| crystal | space group | case | theory | remark | result | expt. |
|---|---|---|---|---|---|---|
| CoNi$_{4}$Cu$_{3}$ | P3m1, #156 | - | r²SCAN | - | bulk modulus 189 GPa | - |
| RbAgH$_{2}$Br$_{4}$ | I222, #23 | - | PET-MAD-S 1.6+D3(BJ) (machine-learned potential) | without LO-TO splitting | top optical phonon 856 cm-1 | - |
| Ta$_{2}$NiS$_{4}$ | P$\bar{3}$m1, #164 | two-dimensional crystal, 2 layers | v2-sregTM | doubtful | work function 5.81 eV | - |
| LaNiGe$_{2}$ | Pnma, #62 | (001) surface, 10.5 Å film | GGA-PBEsol | - | surface energy 1.32 J/m2 | - |
| PbCdSn$_{2}$S$_{4}$ | C2/m, #12 | - | GGA-PBEsol | - | elastic Debye temperature 238.6 K | - |
| Ba$_{4}$In$_{2}$Te$_{5}$Se$_{3}$ | P1, #1 | - | r²SCAN | doubtful: the cell and its end members may not have kept one structure | energy of mixing from Ba2InTe4 and Ba2InSe4 in the P21/m structure 21.02 meV/atom | - |
| Mg$_{2}$GeSi$_{2}$O$_{8}$ | C2/m, #12 | (001) surface, 22.9 Å film | r²SCAN | - | electron affinity 3.69 eV | - |
| Ti$_{2}$B$_{3}$ | C2/c, #15 | C substitutional on B ($\mathrm{C_{B}}$) (site 3 of 3), 1 in 30 | PET-OMat-S (machine-learned potential) | - | substitution energy 0.63 eV | - |
| PtS | P42/mmc | Y substituting for Pt, 1 in 16 | HSE06 | - | calculated widest gap near the Fermi level 1.477 eV; calculated gap between filled and empty levels 0.000 eV | undoped PtS (P42/mmc): optical gap 0.8 eV (300 K, direct) |
| FePd$_{6}$Zn$_{5}$ | C2/m, #12 | (100) surface, 6.5 Å film | r2SCAN+rVV10 | - | density of states within about 0.2 eV of the Fermi level 0.419 states/eV per atom; spin polarisation near the Fermi level -25.86 %; largest spin moment on one atom 3.385 μB | - |
| Be$_{3}$ZnO$_{4}$ | I$\bar{4}$2m, #121 | (100) surface, 4.0 Å film | HSE06 | doubtful: the cells may differ in a second way, such as a distortion that only some of them made, so their differences needn't come from the stated change | electron affinity 5.19 eV | - |
| TaNbIn | I4mm, #107 | neutral Nb on the Ta site ($\mathrm{Nb_{Ta}}$), 27-atom cell, from the pure elements | PET-OMAD-S (machine-learned potential) | - | defect formation energy -0.16 eV | - |
| FeIr$_{2}$Ni | I$\bar{4}$m2, #119 | (100) surface, 5.5 Å film | HSE06 | doubtful: it includes the strain energy of another functional's geometry | surface energy 2.50 J/m2 | - |
| alpha-La$_{2}$W$_{2}$O$_{9}$ | - | Sc substitutional on La ($\mathrm{Sc_{La}}$) (site 1 of 2), 1 in 4 | Hartree-Fock | - | calculated widest gap near the Fermi level 12.81 eV; calculated gap between filled and empty levels 12.81 eV | - |
| Sc$_{6}$PtSe$_{2}$ | P$\bar{6}$2m, #189 | neutral Sc vacancy ($\mathrm{V_{Sc}}$) (11-fold site), 27-atom cell, from the pure elements | GGA-PBEsol | - | defect formation energy 1.30 eV | - |
| BaBiLiSSe2 | Cmcm | - | r²SCAN | - | volume 26.4 Å³/atom | - |
| spinel GeCu$_{2}$O$_{4}$ | I4$_{1}$/amd, #141 | P substitutional on O ($\mathrm{P_{O}}$), 1 in 16 | PBEsol+U | doubtful: the moment doesn't fit the electron count, so bands are partly filled on this k-mesh | net spin moment of the cell 0.655 μB; largest spin moment on one atom 0.683 μB | - |
| K$_{5}$AuO$_{2}$Te | P4/mmm, #123 | - | OFR2 | - | mean electron mass 0.94 m_e | - |
| V$_{8}$W | I4/mmm, #139 | (100) surface, 8.9 Å film | SG4 | - | density of states within about 0.2 eV of the Fermi level 1.233 states/eV per atom | - |
| Ti$_{2}$ZrMoSe$_{8}$ | - | two-dimensional crystal | r2SCAN+D3(BJ)-ATM | - | density of states within about 0.4 eV of the Fermi level 0.271 states/eV per atom; spin polarisation near the Fermi level 53.61 %; largest spin moment on one atom 1.640 μB | - |
| Nb$_{4}$V$_{2}$C$_{3}$ | P31m, #157 | (10$\bar{1}$0) surface, 18.2 Å film | r²SCAN | - | mean distance to the nearest neighbour 2.078 Å; distance between the film's outermost nuclei 16.81 Å; shortest distance between two atoms 1.949 Å | - |
| Pb$_{2}$Sn$_{2}$S$_{3}$Te | P$\bar{1}$, #2 | (100) surface, 13.8 Å film | r²SCAN | doubtful: the cells may differ in a second way, such as a distortion that only some of them made, so their differences needn't come from the stated change | mean distance to the nearest neighbour 2.745 Å | - |
| palladium selenite | - | neutral Se vacancy ($\mathrm{V_{Se}}$) in a sheet, 40-atom cell | r2SCAN+rVV10 | - | net spin moment of the cell 2 μB; largest spin moment on one atom 0.490 μB | - |
| RbNaCdTe$_{2}$ | Cccm, #66 | - | mTASK | - | mean electron mass 1.10 m_e | - |
| FeCoGa | I4mm, #107 | - | GGA-PBEsol | - | lattice constant a 2.840 Å; lattice constant c 8.579 Å; density 8.855 g/cm³; mean distance to the nearest neighbour 2.433 Å; shortest distance between two atoms 2.412 Å | - |
| KMgSbCl$_{6}$ | P312, #149 | (11$\bar{2}$0) surface, 13.4 Å film | HISS | - | calculated smallest direct gap 4.686 eV | - |
| copper zinc silicon sulfide | Pmn2$_{1}$, #31 | As substitutional on Si ($\mathrm{As_{Si}}$), 1 in 4 | r²SCAN | - | net spin moment of the cell 1 μB; largest spin moment on one atom 0.134 μB | - |
| TiNi$_{3}$Ge$_{2}$ | P6$_{3}$/mmc, #194 | - | HSE06 | - | density of states within about 0.4 eV of the Fermi level 0.477 states/eV per atom | - |
| Ti$_{4}$MnRh$_{3}$ | P4/mmm, #123 | - | MS1 | doubtful: the cells may differ in a second way, such as a distortion that only some of them made, so their differences needn't come from the stated change | density of states within about 0.4 eV of the Fermi level 0.800 states/eV per atom | - |
| Al$_{2}$B$_{4}$N$_{5}$As | Cm, #8 | neutral Al vacancy ($\mathrm{V_{Al}}$) (site 1 of 2), 24-atom cell | r²SCAN | - | mean outward shift of the defect site's first shell of neighbours 0.083 Å; largest shift of a host atom 0.202 Å | - |
| MgAu2Sn | P4/mmm | - | SCAN | - | density of states within about 0.4 eV of the Fermi level 0.310 states/eV per atom | - |
| ScAl2Si | I-4m2 | (100) surface, 5.8 Å film | HISS | doubtful: it includes the strain energy of another functional's geometry | surface energy 1.33 J/m2 | - |